Simulation summary

crystal; space group; case; functional; remark; result
MgZr₃N; No. 47; -3.6% uniaxial strain along [100]; PET-OMAD-S (machine-learned potential); -; "strain energy per atom 11.97 meV atom⁻¹; tension-positive uniaxial stress -5.720 GPa"
NaLiAu₂F₈; No. 12; -; r2SCAN; doubtful; effective mass of electrons 1.37 m₀
ZnAl₂SeTe₃; No. 1; -; HSE06; -; computed band gap Eg 2.45 eV
LiCdSb; No. 186; -; PBEsol; -; E_form -0.34 eV per atom
Ca3BAsO3; P63/mmc; -; PBEsol; -; B0 68 GPa
Sc₂HgAl; No. 123; -; r2SCAN; -; volume 20.4 Å3/atom
K₄Na₂PAs; No. 187; -; WC; -; volume 30.9 Å3/atom
MgCoMn₃O₈; No. 186; -; SevenNet-l3i5 (machine-learned potential); not the ground state; ΘD (elastic) 507.3 K